First-principles data

We ran DFT-r2SCAN on an interstitial hydrogen atom paired with a substitutional phosphorus atom on the copper site in Cu (space group Fm-3m) (108-site supercell, pair distance 2.39 Å, no shared host neighbors, H coordinated to 5 Cu) and found that its change in relaxation volume upon pair formation is 1.6 Å3, its maximum displacement d$_{max}$ of the host atoms is 0.13 Å, its q$_{Bader}$(H) is -0.27 e, its closest H-Cu contact is 1.62 Å, its q$_{Bader}$(P) is -0.52 e and its closest P-Cu contact is 2.38 Å.
When Ge dangling-bond defect of the Ge_2O≡Ge type near the interface of GeO$_2$ on Ge(001) (0.9 Å into the Ge from interface 1, total charge 0, reaction: Ge-H + HF → Ge-F + H2) is calculated with HISS (remark: one path at one site in one model; not checked against measurements), the ΔE$_{IS}$ relative to a lone neutral passivated DB and HF gas is -0.02 eV, the relative energy of the transition structure (zero: neutral passivated defect alone + gaseous HF) is 1.93 eV, the final-state energy relative to the isolated neutral passivated site and gas-phase HF is 0.03 eV and the reaction energy from isolated reactants to isolated products is -0.16 eV.
When a C atom (bonded to O and Co; one of 3 alike) of intact adsorbed dicobalt hexacarbonyl tert-butylacetylene on bare RuAl(110) (coverage 1.00 per nm²) is calculated with r²SCAN on r²SCAN+rVV10 geometries (remark: at best metastable, as a reacted form is lower), the Bader charge on C in the ground state is 0.99 e, the Bader charge on core-ionised C, counting the hole's positive charge is 0.36 e, the extra electrons in the adsorbate's Bader volumes with the core hole relative to the ground state (overestimate of charge transfer) is 0.86 and the max–min spread in initial-state C 1s chemical shifts among like atoms is 0.23 eV.
We ran r²SCAN+rVV10 on a Cl atom (bonded to Ta, and to Si of the surface; one of 2 alike) of intact adsorbed TaCl5 on adsorbate-free Si(100) with buckled Si-Si dimers in a p(2×2) arrangement (at a coverage of 0.85/nm²) (remark: partly dissociated, with a bond stretched by over 18%; at best metastable, as a reacted form is lower) and found that its length of the Cl–Ta bond is 2.68 Å, its Cl–Si bond length to the surface is 2.29 Å and its height above the topmost non-hydrogen atom of the adsorbate-free surface is 1.6 Å.
We ran r²SCAN with semicore states on a Ga atom (bonded to 4 O at 1.82 to 1.89 Å) (the lower in coupling of 2 such) in amorphous In-Ga-Zn oxide (In:Ga:Zn = 2:2:1) (defect-free, quenched sample 1) (remark: such values missed their lab check; a learned potential made the glass) and found that its C_Q(⁷¹Ga) is -22.8 MHz.
We ran transition-state theory on ωB97M-V//r²SCAN+rVV10 on the reaction O-H* + Hf(NMe2)4 → O-Hf(NMe2)3* + HNMe2 (Hf(NMe2)4 = tetrakis(dimethylamido)hafnium) at a full inhibitor layer of acetylacetone (enol) (bound by Hacac + OH* → C5H7O2* + H2O; 3.1 per nm²), less one molecule per cell, on non-crystalline Ta$_2$O$_5$ with 4.7 surface OH groups per square nanometer (lateral cell area 1.27 nm², under 10 Pa of gas) (remark: not checked against measurements; one patch of a glass that a learned potential made; other bonds change too; the slab has a lower form; with estimated vibrations) and found that its log10(net TOF / s⁻¹) at 150 °C, without competing reactions is 4.1, its log10(net TOF / s⁻¹) at 250 °C, without competing reactions is 4.1 and its log10(net TOF / s⁻¹) at 350 °C, without competing reactions is 4.0.
When $\mathrm{H_{i}}$ in anatase (O$_2$Ti) (charge-state-specific ground-state geometry) is calculated with DFT-HSE06 (remark: not checked against measurements), the relaxation volume in charge state +1 with the Fermi level at the valence band maximum is 2.8 Å3, the relaxation volume in charge state +1 with the Fermi level at the conduction band minimum is 2.6 Å3, the change in formation energy per unit tensile biaxial strain in the (001) plane for charge state +1 with the Fermi level at the valence band maximum is -29 meV/%, the lowest slope of formation energy vs. tensile strain among defect orientations, uniaxial stress along [100], charge +1, Fermi level at the valence band maximum is -25 meV/% and the max. dE_f/dε over orientations (uniaxial stress ∥ [100], tensile ε > 0, q = +1, E$_F$ = E$_{VBM}$) is 2 meV/%.
We ran rev-vdW-DF2 on WBr2 adsorbed on W(110) (remark: this method missed its lab check) and found that its formation energy referenced to solid W and gas-phase HBr and H$_2$ is -2.96 eV.
We ran PBEsol ΔSCF on r²SCAN+rVV10 geometries on a Cl atom (bonded to Si; Cl-Si 2.05 Å; one of 2 alike) of intact adsorbed Si2Cl6 on clean (001) face of TiSi$_2$ in the C54 structure (at a coverage of 0.64/nm²) (remark: its lab check passed, but had no case like this; the thin slab distorts; the surface is metastable, as it has a lower form; partly dissociated, with a bond stretched by over 18%; at best metastable, as a reacted form is lower; a bond of the surface opens; a charge-transfer final state, so the main line may lie higher) and found that its Cl 2p3/2 core-level binding energy relative to E$_F$ (calibrated against one experimental peak) is 199.81 eV.
When a two-atom system of uncharged As and Cd in free space (lowest state found, V(r)/(Z_1Z_2e²/4πε_0r)) is calculated with scalar-relativistic r²SCAN (remark: not checked against measurements), the screening function φ(0.7 Å) is 0.0232, the screening function φ(0.8 Å) is 0.0164, the screening function φ(0.9 Å) is 0.0114, the screening function φ(1 Å) is 0.00785, the screening function φ(1.1 Å) is 0.00538 and the screening function φ(1.2 Å) is 0.00371.
When CF4 adsorbed on bare NiSi(010), in the setting Pnma, whose b is the shortest axis (coverage 0.89 per nm², intact) is calculated with r²SCAN+rVV10 (remark: the thin slab distorts; the surface is metastable, as it has a lower form), the shortest nonbonded distance from F of the adsorbed species to Ni of the substrate surface is 3.05 Å and the largest Δr(C–F) upon adsorption is -0.003 Å.
We ran harmonic transition-state theory on optB88-vdW//rev-vdW-DF2 on the splitting of surface-bound HCOOH into surface-bound COOH and H on the ruthenium (0001) surface already carrying 1.9 ethylcyclopentadienyl ligands per square nanometer (A = 1.59 nm²) (remark: the same calculation in rev-vdW-DF2 missed its lab check on clean surfaces' barriers) and found that its log10(k$_f$/s⁻¹) at 200 °C is 8.9, its log10(k$_f$/s⁻¹) at 300 °C is 9.6, its log10(k$_f$/s⁻¹) at 400 °C is 10.0 and its log10 of the reverse rate constant in s⁻¹ at 300 °C, per site at unit coverages is 3.1.
When the band of the symmetric Mo-O stretch of O bonded to three Mo (mixed with the motion of the slab's own bonds; 8 modes per cell) on Mo(110), with half a layer of O in threefold hollows (2×1) (simulation cell of 1.1 nm²) is calculated with DFT-PBEsol, the d$_{avg}$ of the bonds involved in the stretching mode is 2.041 Å.
We ran transition-state theory on HSE06-D3(BJ)//r²SCAN+rVV10 on MoCl5 adsorbed on a full inhibitor layer of dichlorodimethylsilane (bound by SiMe2Cl2 + H* → SiC2H6Cl* + HCl; 2.6 per nm²), less one molecule per cell, on amorphous Si$_3$N$_4$ surface with 4.3 NH$_2$ nm⁻² and 4.3 NH nm⁻² (lateral cell area 1.16 nm², under 10 Pa of gas) (remark: not checked against measurements; one patch of a glass that a learned potential made; the slab has a lower form; with estimated vibrations) and found that its base-10 logarithm of the equilibrium fractional coverage of the intact adsorbate at 400 °C, without reactions is -4.7.
We ran HSE06 + Boltzmann transport with a constant relaxation time on IrMg$_3$ (space group P6$_3$/mmc) (DFT-r2SCAN optimised crystal structure) (remark: the same calculation in r2SCAN missed its lab check on Hall coefficients for a constant mean free path) and found that its ordinary Hall coefficient R$_0$ at 295 K in a weak field parallel to a (negative for electron-like carriers) is 1.82 ×10⁻¹⁰ m³/C, its ordinary weak-field Hall coefficient at 295 K with the field along the c axis (negative for electron-like carriers) is 3.55 ×10⁻¹⁰ m³/C and its direction-averaged ordinary low-field Hall coefficient R$_H$ at 295 K (negative for electrons) is 2.40 ×10⁻¹⁰ m³/C.
When the gas-phase dissociative ionization e⁻ + ZnCl(OPh) → ZnCl + OPh⁺ + 2 e⁻ is calculated with ωB97M-V//ωB97X-D3(BJ) (remark: not checked against measurements), the thermochemical threshold at 0 K is 11.44 eV.
We ran DD-PBE0 on hydrogen interstitial (H_i) in a-InGaZnO$_4$ quenched at a rate of 270 K/ps (E$_F$ at the CBM, referenced to ½H$_2$) (remark: a learned potential made the glass; not checked against measurements) and found that its sample-to-sample standard deviation of the lowest-energy-site formation energy, charge state +1 is 0.16 eV and its inter-sample SD of ΔE$_f$ at the energetically preferred site in the -1 charge state (only the hydride included in the -1 state) is 0.20 eV.
When an O atom (bonded to 1 In, 1 Ga and 1 Zn; 2.82 Å from the defect) at an O vacancy holding two H (charge 0; as two H on metals; the missing O was bonded to 2 Ga and 1 Zn; nearest metals Zn at 1.9 Å, Ga at 1.9 Å, Ga at 2.1 Å, Ga at 3.0 Å and Ga at 3.1 Å) in amorphous In-Ga-Zn oxide (In:Ga:Zn = 1:1:4) is calculated with HSE06 on r²SCAN geometries (remark: such values missed their lab check; a learned potential made the glass; includes a lasting rearrangement of the glass), the NQCC C_Q for ¹⁷O is 5.63 MHz.
When layered hexagonal AlN alloyed with Mg and Si (25% and 25% of the cation sublattice, respectively), flat layers imposed (unstressed, disorder represented by a single Al$_{24}$Mg$_{12}$Si$_{12}$N$_{48}$ quasirandom cell) is calculated with DFT-r2SCAN (remark: not checked against measurements), the unit-cell parameter a is 3.309 Å and the unit-cell parameter c is 4.166 Å.
We ran rev-vdW-DF2 on SiH3Cl adsorbed on Co/Si-terminated CoSi2(110) (remark: some starts fell apart, so it may be short-lived) and found that its closest Cl(ads)–Co(surf) contact is 2.54 Å, its silicon–hydrogen bond length in the adsorbate is 1.49 Å and its silicon–chlorine bond length in the adsorbate is 2.10 Å.
When m-phase ZrO$_2$ (P21/c) containing barium at 6.25% and tungsten at 6.25% of all cations (unstressed, disorder represented by a single Zr$_{28}$Ba$_2$W$_2$O$_{64}$ quasirandom cell) is calculated with DFT-HSE06, the mean static relative permittivity at constant strain is 23.9, the ε$_{min}$^S (static, smallest principal value) is 19.2, the intermediate principal low-frequency dielectric constant at constant strain, ionic plus electronic is 24.1 and the highest principal static relative permittivity at constant strain is 28.4.
We ran r²SCAN-D4//ωB97X-D3(BJ) on cleavage of the ZrClBr–Br bond in gas-phase ZrClBr$_2$ (remark: not checked against measurements) and found that its BDE at 0 K is 4.63 eV.
When one N2 molecule in amorphous SiO2 of low density (at one cell's bottleneck, in a ring of 8 Si and 8 O atoms, centred 2.76 Å from the nearest atom of the undisturbed glass, closest contact N to O 2.84 Å) is calculated with transition-state theory on r²SCAN+rVV10 (remark: not checked against measurements; the glass is a bond-switching model; one of the path's saddles is unconfirmed, so the barrier may be too low; the top is approximate, as no saddle converged; uncertain by an order of magnitude or more; a real film may be far more permeable), the log_10 of the 25 °C dilute-gas permeability through that cell, expressed in mol s⁻¹ m⁻¹ Pa⁻¹ is -13.3, the log_10 of the 200 °C dilute-gas permeability through that cell, expressed in mol s⁻¹ m⁻¹ Pa⁻¹ is -13.6, the log_10 of the 400 °C dilute-gas permeability through that cell, expressed in mol s⁻¹ m⁻¹ Pa⁻¹ is -13.7 and the log_10 of the 900 °C dilute-gas permeability through that cell, expressed in mol s⁻¹ m⁻¹ Pa⁻¹ is -13.7.
We ran rev-vdW-DF2 on substitutional Mo at the Sc site 2.6 Å below the Al/Sc-terminated Al$_3$Sc(111) surface (remark: run without spin, though it may be magnetic) and found that its height of the molybdenum atom over the uppermost atoms of the pristine surface is -2.83 Å, its shift of Mo from its lattice site is 0.24 Å, its distance between Mo and the closest Al atom is 2.69 Å, its Bader net atomic charge Q(Mo) is -1.37 e and its largest shift in a host atom's position is 0.14 Å.